First-principles data

| compound | case | method | remark | result |
|---|---|---|---|---|
| MgF2 (110) surface | reaction Mg* + 2 F* + 2 SiI4(g) → Mg vacancy + MgI2(g) + 2 SiFI3(g) at a top Mg atom (originally bonded to 5 F), 1.58 nm² surface cell | rev-vdW-DF2//r2SCAN+rVV10 | r2SCAN+rVV10 missed its lab check on which materials etch | overall reaction energy per atom removed 4.06 eV |
| reaction Ni(EtCp)* → Ni(cyclo[C(CHCH3)CHCHCHCH])* + H* on Al-terminated NiAl(100) | - | harmonic transition-state theory on r2SCAN+rVV10//rev-vdW-DF2 | the same calculation in rev-vdW-DF2 missed its lab check on barriers | log10(k_1/s⁻¹), forward step, T = 200 °C 4.5; log10(k_1/s⁻¹), forward step, T = 300 °C 5.8; log10(k_1/s⁻¹), forward step, T = 400 °C 6.7; base-10 logarithm of the per-site reverse rate constant in s⁻¹ at 300 °C and unit coverages 3.0 |